DFT results

Crystal	Case	Functional	Remark	Average sulfur–silicon distance for the bonds that attach the adsorbate to the surface [angstrom]	Mean charge of a molecule's largest adsorbed fragment from Bader analysis [e]	Change in cell dipole moment relative to the uninhibited surface, positive with the positive end outward [e Å]
amorphous SiO2 with 4.1 OH/nm²	inhibitor layer of CF3C2H4SH (bound by CF3C2H4SH + OH* → C3H4SF3* + H2O), in-plane cell area 1.45 nm², areal density of 0.7 molecules/nm²	r2SCAN+rVV10	one patch of a glass that a learned potential made; the slab has a lower form; this layer may not form	2.10	-0.71	-0.13